crystal, symmetry, method, strongest infrared line wavenumber [cm^-1], integrated IR intensity (strongest peak) [km/mol], IR intensity summed over all modes [km/mol], maximum polar LO phonon wavenumber [cm^-1]
SrBaSi4O4N4, P1, r²SCAN, 842, 2662, 12845, 1090